Calculated properties

r²SCAN+rVV10 predicts that a 2D slab of PdN$_{2}$O$_{6}$ in P2$_{1}$/c, No. 14 (2-layer slab) has a cleavage energy of 0.39 J/m².

DFT-HSE06 gives Pt$_{2}$Au$_{3}$(10-11) surface in R-3m, No. 166 (film 7.3 angstroms in thickness) a density of states within about 0.2 eV of the Fermi energy of 0.413 states/eV per atom.

MACE-MPA-0 (machine-learned potential) predicts that BaIrPdO$_{6}$(11-20) surface in P312, No. 149 (film 10.5 angstroms in thickness) has an E$_{surf}$ of 0.84 J/m².

DFT (LDA) predicts that the (110) surface of Mo2RuCu in P4mm (6.7 Å film) has an E$_{vac}$ − E$_{F}$ of 5.27 eV.

DFT-r2SCAN gives neutral antisite magnesium on the nickel sublattice in MgTiNi in P4/nmm, No. 129 (calculated in a cell of 24 atoms) a density of states within about 0.4 eV of the Fermi energy of 0.734 states/eV per atom.

DFT-PBEsol predicts that LiUO$_{3}$(11-20) surface in R3c, No. 161 (film 5.4 angstroms in thickness) has a valence band maximum below the vacuum level of 3.38 eV.

DFT-PBEsol gives mercury incorporated on the indium sublattice in InSeS in P2$_{1}$/c, No. 14 (1/8 substitution) a substitution energy of 1.68 eV.

DFT-r2SCAN gives Ni$_{2}$ZrGe$_{2}$(1 0 0) surface in P4/nmm, No. 129 (film 3.8 angstroms in thickness) a density of states within about 0.2 eV of the Fermi energy of 0.846 states/eV per atom.

optPBE-vdW gives the neutral zirconium vacancy in ZrPd$_{6}$Zn in P4/mmm, No. 123 (calculated in a cell of 32 atoms) a density of states within about 0.4 eV of the Fermi energy of 0.785 states/eV per atom.

HSE12 gives Mn$_{2}$CuAs$_{2}$O$_{8}$(0 0 1) surface in P-1, No. 2 (film 6.2 angstroms in thickness) a valence band maximum below the vacuum level of 8.00 eV.

GAM gives a (110)-oriented film of Sc$_{2}$ZnGa (approx. thickness 9 Å, Al instead of the outermost Ga) a density of states within about 0.2 eV of the Fermi energy of 0.949 states/eV per atom.

DFT (LDA) predicts that mercury incorporated on the cadmium sublattice (site 5 of 6) in Cd$_{2}$SSe in Pmm2, No. 25 (1/16 substitution) (remark: doubtful: it includes the strain energy of another functional's geometry) has a substitution energy of 0.75 eV.